Calculated properties

Crystal  Symmetry  Method  Result
tetragonal Ba₂SrAg₃O₆  P4/mmm, tetragonal  r2SCAN meta-GGA  reflectance dip wavelength 560 nm; reflectance at the dip 11 %
tetragonal Ni₅Ga₂Sn  I4/mmm, tetragonal  r2SCAN meta-GGA  R(450 nm) 41 %; R(550 nm) 56 %; R(633 nm) 61 %; R(650 nm) 61 %
Al8O5(BO4)(BO3)3  C2/m  HSE06 hybrid DFT  theoretical minimum direct band gap 6.20 eV; theoretical Eg (with SOC) 6.19 eV
Sr4PdPt  I41/amd  r2SCAN meta-GGA  avg. Bader charge (Sr) 1.19 e; avg. Bader charge (Pd) -2.27 e; avg. Bader charge (Pt) -2.48 e